DFT results

PBEsol on r2SCAN geometries gives an extra Mo atom in amorphous phosphosilicate with eight Si per P (defect charge +3, EF at mid-gap, mean over cells (lowest-energy site in each)) (remark: not checked against measurements; the glass is a bond-switching model) a solution energy (against bulk Mo) of 7.21 eV and a solution energy (against a free Mo atom) of 0.09 eV.
DFT (r2SCAN) predicts that a copper dopant on a titanium site (Cu_Ti) in AlTiN2 (space group I4_1/amd) (ordered alloy) (remark: not checked against measurements) has a solution energy (against bulk Cu and bulk Ti) of 4.23 eV.
DFT (r2SCAN) gives a molybdenum dopant on a tantalum site (Mo_Ta) in TaSi2 (space group P6_222) (remark: not checked against measurements) a solution energy (against bulk Mo and bulk Ta) of 0.22 eV.
DFT (r2SCAN) gives an added Mo atom in a-GeO2 (defect charge +3, EF at mid-gap, mean over cells (lowest-energy site in each)) (remark: not checked against measurements; a learned potential made the glass) a solution energy (against bulk Mo) of 0.32 eV and a solution energy (against a free Mo atom) of -5.29 eV.
optB86b-vdW on r2SCAN geometries gives a silicon dopant on a nitrogen site (Si_N) in TiN (space group Fm-3m) (remark: not checked against measurements) a solution energy (against bulk Si and N2) of 6.78 eV.
DFT (r2SCAN) gives a single La interstitial in amorphous SiOₓ, x = 1.5 (defect charge +2, EF at mid-gap, mean over cells (lowest-energy site in each)) (remark: not checked against measurements; the glass is a bond-switching model; the glass settled further in some cells) a solution energy (against bulk La) of 0.89 eV and a solution energy (against a free La atom) of -3.04 eV.
PBEsol on r2SCAN geometries gives a molybdenum dopant on a tungsten site (Mo_W) in WSi2 (space group I4/mmm) (chemical potentials bounded by the elemental phases or spontaneous vacancy formation, competing compounds not considered) (remark: not checked against measurements; may not be converged with the cell's size) a solution energy (W-rich, Mo from bulk Mo) of -0.48 eV and a solution energy (Si-rich, Mo from bulk Mo) of -1.81 eV.
rev-vdW-DF2 on r2SCAN+rVV10 geometries gives one triplet O2 molecule in phosphosilicate glass with one P to eight Si (modelled as Si32P4O74) (at one cell's lowest site, centred 3.21 Å from the nearest atom of the undisturbed glass, closest contact O to O 3.22 Å) (remark: not checked against measurements; the glass is a bond-switching model; the search can miss sites where the gas takes an electron or reacts) a solution energy (from the free gas, negative if bound) of -0.32 eV.
rev-vdW-DF2 on r2SCAN+rVV10 geometries predicts that one Ne atom in organosilicate glass (SiCOH) with CH3/Si = 2/3 (Si27C18O45H54 model) (most stable location in one simulation box, center-to-nearest-atom distance in undisturbed glass: 3.18 Å, shortest contact: Ne···H 3.13 Å) (remark: not checked against measurements; the glass is a bond-switching model) has a solution energy (from the free gas, negative if bound) of -0.11 eV.
r2SCAN on r2SCAN+rVV10 geometries gives one H2 molecule in amorphous InGaZnO4 (at one cell's lowest site, centred 2.06 Å from the nearest atom of the undisturbed glass, closest contact H to O 2.04 Å) (remark: not checked against measurements; a learned potential made the glass; for the intact gas, which may also react with the glass) a solution energy (from the free gas, negative if bound) of 0.32 eV.
RPBE on rescaled r2SCAN geometries predicts that the V_Ta–Cl complex in Ta2N (space group P-31m) (Cl coordinated by 5 Ta and 4 N, vacancy formation energy included, Cl referenced to Cl2 gas and removed Ta to elemental Ta) (remark: not checked against measurements) has a solution energy (without zero-point energy) of 3.34 eV and a solution energy (with zero-point energy from r2SCAN) of 3.37 eV.
r2SCAN on r2SCAN+rVV10 geometries gives one He atom in HfSiO4 in non-crystalline form (most stable location in one simulation box, center-to-nearest-atom distance in undisturbed glass: 3.36 Å, shortest contact: He···O 3.36 Å) (remark: not checked against measurements; a learned potential made the glass) a solution energy (from the free gas, negative if bound) of -0.01 eV.
HSE06 on r2SCAN geometries predicts that an added Rh atom in a-HfSiO4 (defect charge +1, EF at mid-gap, mean over cells (lowest-energy site in each)) (remark: not checked against measurements; a learned potential made the glass) has a solution energy (against a free Rh atom) of -2.76 eV.
DD-PBE0 on r2SCAN geometries predicts that an extra Ba atom in hydrogenated amorphous silicon carbonitride (SiCN:H) with 39% H (charge 0, mean over cells' lowest sites) (remark: not checked against measurements; the glass is a bond-switching model) has a solution energy (against a free Ba atom) of -2.67 eV.
RPBE on r2SCAN geometries predicts that a lanthanum dopant on an aluminum site (La_Al) in Al3Ti (space group I4/mmm) (most favorable crystallographically distinct site) (remark: not checked against measurements) has a solution energy (against bulk La and bulk Al) of 2.29 eV.
RPBE on rescaled r2SCAN geometries gives the V_Ru–N complex in AlRu (space group Pm-3m) (N adjacent to 2 Al and 3 Ru, including the cost of creating the Ru vacancy, relative to gas-phase N2 and pure ruthenium) (remark: not checked against measurements) a solution energy (without zero-point energy) of 2.27 eV and a solution energy (with zero-point energy from r2SCAN) of 2.31 eV.
optB86b-vdW on r2SCAN geometries predicts that Fe on Cu's site in Cu (space group Fm-3m) (remark: not checked against measurements) has a solution energy (against bulk Fe) of 0.83 eV.
DFT (r2SCAN) gives the ruthenium interstitial (Ru_i) in Ta (space group P4_2/mnm) (remark: not checked against measurements) a solution energy (against bulk Ru) of 2.00 eV.
optB86b-vdW on r2SCAN geometries predicts that Ag on Mo's site in MoSi2 (space group I4/mmm) (remark: not checked against measurements; may not be converged with the cell's size) has a solution energy (against bulk Ag and bulk Mo) of 3.96 eV.
r2SCAN+rVV10 gives one Ne atom in Nb2O5 in non-crystalline form (most stable location in one simulation box, center-to-nearest-atom distance in undisturbed glass: 2.61 Å, shortest contact: Ne···O 2.67 Å) (remark: not checked against measurements; a learned potential made the glass) a solution energy (from the free gas, negative if bound) of -0.10 eV and a zero-point correction to the solution energy of 0.02 eV.
PBEsol on r2SCAN geometries gives W on Al's site in CuAl2 (space group I4/mcm) (rich limits set by the pure elements or spontaneous vacancies, ignoring other compounds) (remark: not checked against measurements) a solution energy (Cu-rich, W from bulk W) of 1.10 eV and a solution energy (Al-rich, W from bulk W) of 1.36 eV.
PBEsol on r2SCAN geometries gives an interstitial Sb in organosilicate glass (SiCOH) with CH2 making up a quarter of the inter-silicon bridges (defect charge +2, EF at mid-gap, mean over cells (lowest-energy site in each)) (remark: not checked against measurements; the glass is a bond-switching model) a solution energy (against bulk Sb) of 5.80 eV and a solution energy (against a free Sb atom) of 2.70 eV.
r2SCAN on r2SCAN+rVV10 geometries gives one Ar atom in hydrogen-containing amorphous carbon (36 at.% H, cell formula C96H54) (most stable location in one simulation box, center-to-nearest-atom distance in undisturbed glass: 2.64 Å, shortest contact: Ar···H 2.68 Å) (remark: not checked against measurements; the glass is a bond-switching model) a solution energy (from the free gas, negative if bound) of -0.04 eV.
DFT (r2SCAN) gives a silver dopant on a molybdenum site (Ag_Mo) in Mo2N (space group I4_1/amd) (remark: not checked against measurements; the host's order may not be its lowest; the perfect host can distort, which makes this less sure; may not be converged with the cell's size) a solution energy (against bulk Ag and bulk Mo) of 1.40 eV.